First-principles data

Compound & Space group & Functional & Total magnetic moment per atom [Bohr magnetons per atom] \\
\hline
ReOs & No. 51 & r²SCAN & 0.00 \\
Cs2LiLaI6 & P21/c & r2SCAN+rVV10 & 0.00 \\
BiAuO$_{2}$ & No. 15 & r2SCAN+D4 & 0.00 \\
CaMgTl & No. 189 & r²SCAN & 0.00 \\
LiCo$_{3}$O$_{5}$ & No. 8 & r2SCAN+U & 0.00 \\
TiPd$_{3}$Zn$_{2}$H & No. 65 & r²SCAN & 0.00 \\
Cs$_{2}$Te$_{2}$S & No. 9 & r2SCAN+rVV10 & 0.00 \\
Fe$_{2}$TiSi & No. 123 & r²SCAN & 0.00 \\